Computed values

ωB97M-V/SMD//B3LYP-D4 run on aqueous-phase scission of the aluminum–oxygen bond in Al(OH)2(H2O)-OAl(OH)2(H2O) (a molecular model for Al2O3) by HBr, with 3 extra waters treated explicitly, 1 mol L⁻¹ preassembled etchant, direct pathway involving no adduct (remark: this method missed its lab check; the change with temperature is unreliable; the metal has fewer neighbors than in many solids, so may react far more easily than its film; the metal may hold too few waters; ωB97M-V's barriers on metals are below measured ones; forms with a further bridge, which can be much lower, were left out) finished: largest free energy barrier at 80 °C measured from the reactants or any preceding minimum = 49.9 kJ/mol, log10 of the pseudo-first-order Eyring rate constant per bond in s⁻¹ at 80 °C and 1 mol/L preassociated etchant = 5.5